Computed values

## free-standing single-layer graphene, one impact of a neutral 25 eV Xe atom, impacting along the normal, in-plane distances 1.10 Å and 1.11 Å from two uppermost C atoms, at 0 K, when the force on the projectile peaks
r2SCAN+rVV10 on r2SCAN geometries results
remark: not checked against measurements; one trajectory, not a mean
P.E. w.r.t. the resting slab and a non-interacting projectile: 9.60 eV

## amorphous SiO2 with free OH at a surface density of 1.4 groups/nm², one impact of a neutral 25 eV Kr atom, at normal incidence, lateral offsets 0.34 Å from O (0.6 Å down from the top) and 1.46 Å from Si (1.2 Å down from the top), surface at 0 K, at F_max on the projectile
DFT-r2SCAN results
remark: not checked against measurements; one trajectory, not a mean; a learned potential made the glass
P.E. w.r.t. the resting slab and a non-interacting projectile: 6.01 eV

## surface obtained by adding 13.5 F atoms per nm² to pristine Si(100) with tilted dimers in p(2×2) order, one impact of a neutral 25 eV Kr atom, normal incidence, impact parameter 0.72 Å to F (1.0 Å above the top) and 1.81 Å to Si (0.2 Å below the top), slab at 0 K, at the instant of peak force on the projectile
HSE06 on r2SCAN geometries results
remark: not checked against measurements; one trajectory, not a mean
P.E. w.r.t. the resting slab and a non-interacting projectile: 6.51 eV

## Mo(110) without adsorbates, one impact of a neutral 25 eV Cl atom, arriving at 90° to the surface plane, directed at a point 0.1 Å from the highest molybdenum atom, line of approach 0.10 Å from top Mo and 1.47 Å from Mo 2.1 Å down from the top, target at 0 K, as the force on the impinging particle reaches its maximum
DFT-r2SCAN results
remark: not checked against measurements; one trajectory, not a mean
P.E. w.r.t. the resting slab and a non-interacting projectile: 18.47 eV

## bare Si0.5Ge0.5(100), with buckled dimers (p(2×2)), one impact of a neutral 15 eV Ar atom, incident along the normal, aimed at a point 0.1 Å from the middle of the widest gap between the top atoms, on a line that passes 0.51 Å from Ge 2.9 Å below the top and 1.52 Å from Ge 4.3 Å below the top, slab at 0 K, at the moment of the greatest force on the projectile
PBEsol on r2SCAN geometries results
remark: not checked against measurements; one trajectory, not a mean
P.E. w.r.t. the resting slab and a non-interacting projectile: 9.21 eV

## GaN(0001) with an Cl to top-Ga ratio of 3:4, one impact of a neutral 25 eV Ar atom, normal incidence, impact parameter 1.42 Å to Cl (1.8 Å above the top) and 0.16 Å to Ga (0.1 Å below the top), slab at 0 K, at the instant of peak force on the projectile
PBEsol on r2SCAN geometries results
remark: not checked against measurements; one trajectory, not a mean
P.E. w.r.t. the resting slab and a non-interacting projectile: 10.22 eV

## fluorinated (-111) surface of monoclinic HfO2 with 18.3 fluorine atoms per square nanometer, one impact of a neutral 50 eV Kr atom, incident along the surface normal, aim point 0.1 Å from the topmost Hf, trajectory 0.54 Å from F (1.8 Å above the top) and 0.10 Å from a top Hf, T = 0 K, at peak force on the projectile
PBEsol on r2SCAN geometries results
remark: not checked against measurements; one trajectory, not a mean
P.E. w.r.t. the resting slab and a non-interacting projectile: 18.19 eV

## Cu(111) without adsorbates, one impact of a neutral 25 eV Xe atom, impacting along the normal, in-plane distances 0.71 Å and 1.90 Å from two uppermost Cu atoms, at 0 K, when the force on the projectile peaks
r2SCAN+rVV10 on r2SCAN geometries results
remark: not checked against measurements; one trajectory, not a mean
P.E. w.r.t. the resting slab and a non-interacting projectile: 8.80 eV